Calculated properties

* amorphous InGaZnO4 of low density (5.53 g/cm³), O atom (neighbours Zn at 1.88 Å (which has 2 O), Zn at 1.90 Å (4 O), In at 2.14 Å (5 O); 3.37 Å from the defect) at an O vacancy holding one H (charge 0; as H on metal; the missing O was bonded to 2 In, 1 Ga and 1 Zn; nearest metals Zn at 1.6 Å, In at 2.1 Å, In at 2.7 Å, Ga at 3.2 Å and Zn at 3.5 Å): HSE06 on r2SCAN geometries (remark: not checked against measurements; a learned potential made the glass; this form is never the stable one in HSE06) isotropic hyperfine interaction constant of the ¹⁷O nucleus -32.5 MHz, principal value of A(¹⁷O) with the smallest magnitude -23.3 MHz, ¹⁷O hyperfine principal value (intermediate in magnitude) -23.7 MHz, ¹⁷O hyperfine tensor eigenvalue of greatest magnitude -50.3 MHz